DFT results

a-InGaZnO4, In atom (bonded to 5 O; 2.79 Å from the defect) at interstitial H (charge +1; as a hydroxyl; nearest metals Ga at 2.3 Å, In at 2.7 Å, In at 2.8 Å, Ga at 2.8 Å and In at 3.0 Å) by r2SCAN (remark: not checked against measurements; a learned potential made the glass; without the cell's charged background, about 0.2 eV higher per unit of positive charge; with the core hole its sign may differ) → initial-state chemical shift of the In 1s binding energy from its mean in the defect-free film 0.40 eV, defect-induced initial-state shift in the In 1s binding energy of the same atom 0.14 eV